Calculated properties

HSE predicts that the (11-20) facet of SnGe7Te8 (space group R3m, #160) (terminated by half a layer of Ge4Te4, with SnGe3Te4 beneath, from the bulk band edges) has an electron affinity of 3.91 eV.